Relaxed structures from a DFT study of the gas-phase reaction Ru(acac)2(CO) + cyclo[NHSiH2NHSiH2] → RuH(cyclo[NSiH2NHSiH2])(acac)2(CO); second reactant: a molecular model of a silazane ring of two Si, surface modeled: silicon nitride, acac: acetylacetonate

They can include metastable forms and fragments. Learned potentials proposed many of the starting structures.

A free molecule (11 C, 20 H, 2 N, 5 O, 1 Ru and 2 Si atoms, singlet), relaxed in ωB97X-D3(BJ):
41
pbc="F F F"
Ru -0.464 -0.916 -0.044
C 0.154 -0.394 -4.242
H 0.4 -1.434 -4.502
H 1.102 0.162 -4.171
H -0.469 0.051 -5.029
C -0.512 -0.36 -2.89
O 0.11 -1.011 -1.989
C -1.707 0.367 -2.731
H -2.09 0.859 -3.625
C -2.453 0.56 -1.552
C -3.686 1.427 -1.596
H -3.965 1.71 -2.618
H -4.521 0.899 -1.112
H -3.486 2.337 -1.008
O -2.196 0.082 -0.4
C -0.462 -0.168 4.176
H 0.283 -0.375 4.955
H -0.651 0.916 4.13
H -1.414 -0.659 4.429
C -0.014 -0.628 2.811
O -0.906 -0.513 1.91
C 1.298 -1.114 2.649
H 1.908 -1.139 3.552
C 1.932 -1.55 1.47
C 3.375 -1.986 1.532
H 3.976 -1.276 0.944
H 3.759 -2.023 2.56
H 3.475 -2.975 1.06
O 1.423 -1.617 0.305
C -0.936 -2.649 0.464
O -1.119 -3.692 0.916
H -1.458 -2.092 -0.677
N 0.399 0.828 0.01
Si 1.875 1.447 -0.63
H 2.032 1.39 -2.111
H 3.139 0.898 -0.06
N 1.42 3.002 -0.002
H 1.893 3.882 0.081
Si -0.038 2.352 0.685
H -0.109 2.436 2.173
H -1.299 2.967 0.178

The reactants' complex (11 C, 20 H, 2 N, 5 O, 1 Ru and 2 Si atoms, singlet), relaxed in ωB97X-D3(BJ):
41
pbc="F F F"
Ru -0.211 0.253 -0.587
C 1.31 -2.228 2.667
H 1.45 -1.395 3.374
H 2.157 -2.921 2.748
H 0.382 -2.745 2.954
C 1.152 -1.657 1.275
O 0.152 -0.887 1.125
C 2.081 -2.012 0.282
H 2.882 -2.69 0.574
C 2.057 -1.6 -1.067
C 3.115 -2.131 -2.009
H 2.626 -2.574 -2.891
H 3.768 -2.877 -1.537
H 3.725 -1.286 -2.365
O 1.224 -0.814 -1.609
C -2.548 2.547 2.204
H -3.359 2.853 1.526
H -2.293 3.383 2.868
H -2.922 1.705 2.807
C -1.369 2.075 1.385
O -1.639 1.133 0.574
C -0.116 2.681 1.577
H -0.077 3.483 2.315
C 1.106 2.355 0.948
C 2.349 3.129 1.328
H 2.175 3.831 2.153
H 2.703 3.686 0.447
H 3.141 2.418 1.606
O 1.295 1.463 0.069
C -0.546 1.318 -2.042
O -0.742 1.998 -2.952
N -1.706 -1.215 -0.999
H -1.631 -1.818 -0.186
Si -1.651 -1.93 -2.627
H -1.643 -3.415 -2.543
H -0.56 -1.488 -3.516
N -3.177 -1.18 -2.924
H -3.638 -0.942 -3.784
Si -3.291 -0.472 -1.347
H -4.332 -1.032 -0.447
H -3.401 0.997 -1.376

The reactants' complex (11 C, 20 H, 2 N, 5 O, 1 Ru and 2 Si atoms, singlet), relaxed in ωB97X-D3(BJ):
41
pbc="F F F"
Ru 0.178 0.599 -0.228
C -0.168 -3.646 0.731
H 0.517 -3.698 1.59
H -0.073 -4.56 0.13
H -1.19 -3.578 1.134
C 0.123 -2.391 -0.062
O 0.062 -1.312 0.606
C 0.436 -2.504 -1.428
H 0.451 -3.509 -1.85
C 0.765 -1.444 -2.299
C 1.127 -1.765 -3.733
H 0.375 -1.311 -4.396
H 1.176 -2.845 -3.926
H 2.096 -1.302 -3.973
O 0.8 -0.21 -2.016
C -1.783 1.663 3.452
H -1.261 0.948 4.106
H -2.842 1.71 3.737
H -1.319 2.65 3.605
C -1.586 1.242 2.014
O -0.371 1.207 1.641
C -2.711 0.932 1.231
H -3.68 1.028 1.722
C -2.733 0.477 -0.106
C -4.068 0.166 -0.746
H -4.911 0.298 -0.055
H -4.053 -0.871 -1.114
H -4.206 0.821 -1.619
O -1.736 0.29 -0.864
C 0.218 2.299 -0.916
O 0.226 3.364 -1.357
N 3.716 2.447 0.363
H 4.151 3.322 0.133
Si 2.485 2.067 1.523
H 1.444 3.104 1.624
H 2.955 1.698 2.883
N 2.163 0.598 0.561
H 2.194 -0.299 1.034
Si 3.453 1.029 -0.586
H 3.05 1.281 -1.983
H 4.531 0.005 -0.563

A free molecule (11 C, 20 H, 2 N, 5 O, 1 Ru and 2 Si atoms, singlet), relaxed in ωB97X-D3(BJ):
41
pbc="F F F"
Ru 1.028 0.159 -0.215
C 1.204 -2.884 2.841
H 2.162 -2.607 3.307
H 1.12 -3.978 2.795
H 0.403 -2.481 3.479
C 1.112 -2.236 1.481
O 1.241 -0.97 1.502
C 0.89 -3.047 0.352
H 0.799 -4.117 0.54
C 0.73 -2.64 -0.987
C 0.418 -3.674 -2.041
H -0.584 -3.463 -2.446
H 0.444 -4.698 -1.648
H 1.134 -3.574 -2.87
O 0.812 -1.453 -1.436
C 0.383 3.464 2.476
H 1.332 3.348 3.019
H -0.425 3.703 3.18
H 0.504 4.302 1.772
C 0.104 2.211 1.682
O 1.093 1.798 1.001
C -1.183 1.645 1.731
H -1.917 2.149 2.359
C -1.624 0.521 1.019
C -3.063 0.084 1.133
H -3.626 0.672 1.869
H -3.096 -0.982 1.402
H -3.536 0.187 0.144
O -0.92 -0.203 0.243
C 2.398 0.893 -1.211
O 3.222 1.373 -1.84
H 2.555 -0.233 -0.068
N 0.267 1.233 -1.737
Si -0.618 0.63 -3.09
H -1.696 -0.354 -2.798
H 0.181 0.071 -4.218
N -1.176 2.264 -3.344
H -1.614 2.72 -4.123
Si -0.248 2.853 -2.004
H -1.036 3.482 -0.904
H 0.826 3.832 -2.349
